The (100) surface of TiPt5 (space group Cmmm) (7.7 Å film) was studied in PBEsol, where its surface energy equals 2.47 J/m2.